DFT results

| compound | space group | system | method | remark | result |
|---|---|---|---|---|---|
| reaction Mo(CH2CHCH2)Cp(CO)2* → Mo(CH2CHCH2)Cp(CO)* + CO* on Mo(111) | - | - | harmonic transition-state theory on RPBE//rev-vdW-DF2 | an adsorbate's ring lies on the surface, and has nearly left its metal | log10 of the reverse rate constant in s⁻¹ at 300 °C, per site at unit coverages 3.6 |
| two MoSSe layers sliding from AbA BcB to AbA CaC stacking, the top one S-Mo-Se and the bottom one Se-Mo-S from below | - | anion sites in capitals, lowest plane first, at a biaxial strain of +4% | rev-vdW-DF2 | not checked against measurements; sensitive to the choice of valence shells | line energy of a shear domain wall in the Frenkel-Kontorova model 0.875 eV/nm; tensile domain-wall energy per unit length in the FK model 1.416 eV/nm; tensile DW width (FK model) 5.18 nm |
| beta-gallium oxide | - | C-Li pair (C_O–Li_Ga), charge +1, spin 1/2, on the Ga site with 6 O at a mean 2.00 Å and the O site with 4 Ga at a mean 2.01 Å, about Cs symmetry, nucleus: O with 1 C at 1.39 Å and 1 Ga at 1.90 Å, 1.39 Å from the atom with the most spin, mean of 2 alike | r2SCAN on HSE06 geometries | this charge is never the stable one | eQV_zz/h at the ¹⁷O nucleus -8.64 MHz; local spin population from Voronoi analysis 0.087 electrons |
| Si(111)-(2×2) with adatoms and rest atoms, originally bare, with an adsorbed HF density of 2.0 nm⁻² | - | 1.53 nm² surface cell | r2SCAN+rVV10 | a rebuilt layer, which a real surface needn't reach | ⟨q_Bader⟩, added H, CN_Si = 1 -0.66 e; mean length of the H-Si bonds formed by added H with Si coordination number 1 1.495 angstrom |
| cubic yttrium oxide | Ia-3 | Si incorporated on the Y sublattice (Si_Y), 6-fold O-coordinated Y site, mean distance 2.28 Å, total magnetic moment 0 μB for q = -1 and 1 μB for q = -2, metastable configuration for q = -2 | DD-r2SCAN | it has rearranged away from the named sites; the host also self-traps holes; such values missed their lab check | free-to-bound emission linewidth at 0 K (hole capture in charge state -2) 0.56 eV |
| GaN (gallium nitride) | - | N-N pair (N_i–N_i), C1 geometry, q = +1 | HSE06 at r2SCAN's lattice | - | mean N–N distance (2 N neighbours) at the defect's other N 1.364 angstrom; mean distance from N to 2 N neighbours for one of the defect's two N 1.367 angstrom |
| bare Rh(111) | - | band of the C-C stretch of CH bonded to two C and Rh (mixed with the bend of CH bonded to two C and Rh; the higher in wavenumber of 2 such; 2 modes per cell) at the reacting site before the step C5H5* + H* → CpH (earlier: CpH dissociates at a bond to H), 1.0 nm² cell | r2SCAN+rVV10 | not checked against measurements | infrared band strength per cell for out-of-plane polarisation 0.0 km/mol |
| interstitial O near the β-Ga2O3(-201)/a-Al2O3 interface | - | 4.2 Å into the β-Ga2O3 from interface 1, bonded to 2 O at charge +2, bonded to 3 Ga at charge -2, Fermi level at the VBM of β-Ga2O3, against O2 molecules | HISS | one site in one model; not checked against measurements | formation energy (q = +2) -1.01 eV; formation energy (q = 0) 2.22 eV; formation energy (q = -1) 6.53 eV |
| wurtzite AlN | P63mc | Be on Al's site next to Sc on Al's site, charge 0, spin 1/2, about C1 symmetry | DD-PBE0 on HSE06 geometries | - | combined contribution of all aluminum atoms to the net spin magnetisation 0.01 electrons; combined contribution of all beryllium atoms to the net spin magnetisation 0.01 electrons; combined contribution of all nitrogen atoms to the net spin magnetisation 0.99 electrons; combined contribution of all scandium atoms to the net spin magnetisation 0.00 electrons |
| fluorinated monoclinic HfO2(-111), with 18.3 F per nm² | - | reaction Hf(NH3)* + NH3(g) → Hf(NH3)2* at a top Hf atom (originally bonded to 6 F; already out on the surface, 6.3 Å from its lattice site), in a rebuilt form of the surface, 1.31 nm² cell | ωB97M-V//r2SCAN+rVV10 | not checked against measurements; the surface has many rebuilt forms, and lower ones may exist; the surface is metastable, as it has a lower form | reaction energy of ligand uptake -1.53 eV |
| (000-1) face of 4H-SiC with one H on each top C atom, after adsorbing 12.2 H atoms per nm² | - | 0.98 nm² surface cell | r2SCAN+rVV10 | a rebuilt layer, which a real surface needn't reach; on the hexagonally stacked one of this polytype's two terraces; this method missed its lab check on level shifts | HOMO level of the slab's upper half relative to vacuum -4.81 eV; E_LUMO − E_vac for the upper half of the slab -1.88 eV |
| amorphous SiO2 with a surface OH density of 4.1 nm⁻² | - | C atom (in C12H28HfO4; bonded to H, O and 2 C; C-O 1.41 Å, C-C 1.52 Å; one of 3 alike) of reacted Hf(OiPr)4 (split into C9H21HfO3 (on O) and C3H7O (on Si)), adsorbed at a surface density of 0.34 × 10¹⁴ per cm² | r2SCAN ΔSCF on r2SCAN+rVV10 geometries | its lab check passed, but had no case like this; one small patch, and a learned potential made the glass; the surface is metastable, as it has a lower form; other products may be lower | C 1s BE (vs. E_vac of the adsorbate-free surface, one-point calibration to experiment) 291.69 eV |